DFT results

Q: What does harmonic transition-state theory on r2SCAN+rVV10//rev-vdW-DF2 give for the reaction Ta(NH3)I* → TaI* + NH3* on N-terminated ε-TaN(10-11) (remark: the same calculation in rev-vdW-DF2 missed its lab check on barriers)?
A: The log10(k1/s⁻¹), forward step, T = 200 °C is 5.2, the log10(k1/s⁻¹), forward step, T = 300 °C is 6.4, the log10(k1/s⁻¹), forward step, T = 400 °C is 7.2 and the lg(k_rev/s⁻¹) at 300 °C, site-normalised, unit coverages is 4.1.

Task: estimate the harmonic transition-state theory on r2SCAN+rVV10//rev-vdW-DF2 result for *Si3H8 → *SiH3SiH2SiH2 + *H on C54-TiSi2(111) (Si-terminated) (remark: the same calculation in rev-vdW-DF2 missed its lab check on barriers; it probably has a faster way to split).
Answer: log10(k1/s⁻¹), forward step, T = 200 °C 11.2, log10(k1/s⁻¹), forward step, T = 300 °C 11.5, log10(k1/s⁻¹), forward step, T = 400 °C 11.7, lg(k_rev/s⁻¹) at 300 °C, site-normalised, unit coverages 7.9 and log₁₀ of the surface reaction probability per collision from the gas phase at 300 °C -0.1

Task: estimate the harmonic transition-state theory on r2SCAN+rVV10//rev-vdW-DF2 result for transfer of CH3NCH2 from adsorbed Mo(CH3NCH2) to the Mo(111) surface, leaving a Mo adatom (remark: the same calculation in rev-vdW-DF2 missed its lab check on barriers).
Answer: log10(k1/s⁻¹), forward step, T = 200 °C 5.5, log10(k1/s⁻¹), forward step, T = 300 °C 6.8, log10(k1/s⁻¹), forward step, T = 400 °C 7.8 and lg(k_rev/s⁻¹) at 300 °C, site-normalised, unit coverages 6.5

Task: estimate the harmonic transition-state theory on RPBE//rev-vdW-DF2 result for the reaction RuCp(CO)* → Ru(Cp)* + CO* on Ru(10-15).
Answer: log10(k1/s⁻¹), forward step, T = 200 °C 10.5, log10(k1/s⁻¹), forward step, T = 300 °C 11.0, log10(k1/s⁻¹), forward step, T = 400 °C 11.3 and lg(k_rev/s⁻¹) at 300 °C, site-normalised, unit coverages 11.8

Q: What does harmonic transition-state theory on optB88-vdW//rev-vdW-DF2 give for SiClF* → SiCl* + F* on Co/Si-terminated CoSi(100) (remark: the same calculation in rev-vdW-DF2 missed its lab check on barriers)?
A: The log10(k1/s⁻¹), forward step, T = 200 °C is 6.1, the log10(k1/s⁻¹), forward step, T = 300 °C is 7.3, the log10(k1/s⁻¹), forward step, T = 400 °C is 8.1 and the lg(k_rev/s⁻¹) at 300 °C, site-normalised, unit coverages is 8.7.

Q: What does harmonic transition-state theory on r2SCAN+rVV10//rev-vdW-DF2 give for Zn(C2H5)(acac)(ads) → Zn(C2H5)(ads) + acac(ads) on Ir(111) (acac: acetylacetonate) (remark: the same calculation in rev-vdW-DF2 missed its lab check on barriers)?
A: The log10(k1/s⁻¹), forward step, T = 200 °C is 6.7, the log10(k1/s⁻¹), forward step, T = 300 °C is 8.3, the log10(k1/s⁻¹), forward step, T = 400 °C is 9.4, the lg(k_rev/s⁻¹) at 300 °C, site-normalised, unit coverages is 10.5 and the log₁₀ of the surface reaction probability per collision from the gas phase at 300 °C is 0.0.

Task: estimate the harmonic transition-state theory on RPBE//rev-vdW-DF2 result for formation of cyclo[CH2CH2CH2CHCH]* and H* from cyclo[CH2CH2CH2CH2CH]* on the Al3Sc(111) facet with Al/Sc termination.
Answer: log10(k1/s⁻¹), forward step, T = 200 °C 7.3, log10(k1/s⁻¹), forward step, T = 300 °C 8.4, log10(k1/s⁻¹), forward step, T = 400 °C 9.1 and lg(k_rev/s⁻¹) at 300 °C, site-normalised, unit coverages 9.7

Q: What does harmonic transition-state theory on RPBE//rev-vdW-DF2 give for ligand dissociation Ni(CH3CH(CH2)NC(CH3)NCH(CH3)CH3)* → Ni* + CH3CH(CH2)NC(CH3)NCH(CH3)CH3* on the mixed Al/Ni-terminated (110) face of NiAl (remark: the saddle has no imaginary mode on a rigid slab)?
A: The log10(k1/s⁻¹), forward step, T = 200 °C is 4.8, the log10(k1/s⁻¹), forward step, T = 300 °C is 6.1, the log10(k1/s⁻¹), forward step, T = 400 °C is 7.1 and the lg(k_rev/s⁻¹) at 300 °C, site-normalised, unit coverages is 8.9.

Task: estimate the harmonic transition-state theory on RPBE//rev-vdW-DF2 result for the reaction SiHCH3* → CH3* + SiH* on Cu(111).
Answer: log10(k1/s⁻¹), forward step, T = 200 °C -1.3, log10(k1/s⁻¹), forward step, T = 300 °C 1.2, log10(k1/s⁻¹), forward step, T = 400 °C 2.9 and lg(k_rev/s⁻¹) at 300 °C, site-normalised, unit coverages 10.4

Task: estimate the harmonic transition-state theory on r2SCAN+rVV10//rev-vdW-DF2 result for the reaction Ti(N(CH3)2)3* → Ti(N(CH3)2)2* + N(CH3)2* on N/Ti-terminated TiN(100) (remark: the same calculation in rev-vdW-DF2 missed its lab check on barriers).
Answer: log10(k1/s⁻¹), forward step, T = 200 °C -3.3, log10(k1/s⁻¹), forward step, T = 300 °C -0.3, log10(k1/s⁻¹), forward step, T = 400 °C 1.7 and lg(k_rev/s⁻¹) at 300 °C, site-normalised, unit coverages 3.9

Q: What does harmonic transition-state theory on optB88-vdW//rev-vdW-DF2 give for (CH3)2NNH2* → CH3N(CH3)NH* + H* on Hf/N-terminated HfN(100) (remark: the same calculation in rev-vdW-DF2 missed its lab check on barriers; the program warned about an electronic state; the barrier may be too low, as DFT didn't follow the whole path)?
A: The log10(k1/s⁻¹), forward step, T = 200 °C is 7.3, the log10(k1/s⁻¹), forward step, T = 300 °C is 8.2, the log10(k1/s⁻¹), forward step, T = 400 °C is 8.9, the lg(k_rev/s⁻¹) at 300 °C, site-normalised, unit coverages is -2.6 and the log₁₀ of the surface reaction probability per collision from the gas phase at 300 °C is 0.0.

Task: estimate the harmonic transition-state theory on optB88-vdW//rev-vdW-DF2 result for the surface reaction Al(CH3CH(CH2)CH3)2(ads) + RuCl2(CO)3(ads) → Al(CH3CH(CH2)CH3)2Cl(ads) + RuCl(CO)3(ads) on Al-terminated RuAl(100) (remark: the same calculation in rev-vdW-DF2 missed its lab check on barriers).
Answer: log10 of the forward rate constant in s⁻¹ at 200 °C, per site at unit coverages 6.9, log10 of the forward rate constant in s⁻¹ at 300 °C, per site at unit coverages 7.9, log10 of the forward rate constant in s⁻¹ at 400 °C, per site at unit coverages 8.7 and lg(k_rev/s⁻¹) at 300 °C, site-normalised, unit coverages -0.7

Task: estimate the harmonic transition-state theory on r2SCAN+rVV10//rev-vdW-DF2 result for the reaction CHCHCHCHC* → CCHCHCHC* + H* on Si-terminated hexagonal MoSi2(10-11) (remark: the same calculation in rev-vdW-DF2 missed its lab check on barriers).
Answer: log10(k1/s⁻¹), forward step, T = 200 °C -5.1, log10(k1/s⁻¹), forward step, T = 300 °C -1.8, log10(k1/s⁻¹), forward step, T = 400 °C 0.5 and lg(k_rev/s⁻¹) at 300 °C, site-normalised, unit coverages -0.8

Q: What does harmonic transition-state theory on r2SCAN+rVV10//rev-vdW-DF2 give for the reaction Ti(N(CH3)2)* → Ti* + N(CH3)2* on Al-terminated γ-TiAl(110) (remark: the same calculation in rev-vdW-DF2 missed its lab check on barriers; the energy of spin polarization is rev-vdW-DF2's; the slab's lower magnetic state isn't used)?
A: The log10(k1/s⁻¹), forward step, T = 200 °C is 0.7, the log10(k1/s⁻¹), forward step, T = 300 °C is 2.8, the log10(k1/s⁻¹), forward step, T = 400 °C is 4.3 and the lg(k_rev/s⁻¹) at 300 °C, site-normalised, unit coverages is 9.5.

Task: estimate the harmonic transition-state theory on optB88-vdW//rev-vdW-DF2 result for Al(CH3)2F* → Al(CH3)2* + F* on Al/Rh-terminated RhAl(110) (remark: the same calculation in rev-vdW-DF2 missed its lab check on barriers).
Answer: log10(k1/s⁻¹), forward step, T = 200 °C 5.6, log10(k1/s⁻¹), forward step, T = 300 °C 7.3, log10(k1/s⁻¹), forward step, T = 400 °C 8.5, lg(k_rev/s⁻¹) at 300 °C, site-normalised, unit coverages 13.1 and log₁₀ of the surface reaction probability per collision from the gas phase at 300 °C 0.0

Q: What does harmonic transition-state theory on optB88-vdW//rev-vdW-DF2 give for H transfer from H2O2* to Me-amd* to form HMe-amd* and OOH* on Rh(111) (HMe-amd: N,N'-dimethylacetamidine, Me-amd: N,N'-dimethylacetamidinate) (remark: the same calculation in rev-vdW-DF2 missed its lab check on barriers; further bonds break past the saddle)?
A: The log10 of the forward rate constant in s⁻¹ at 200 °C, per site at unit coverages is 12.8, the log10 of the forward rate constant in s⁻¹ at 300 °C, per site at unit coverages is 12.6 and the log10 of the forward rate constant in s⁻¹ at 400 °C, per site at unit coverages is 12.4.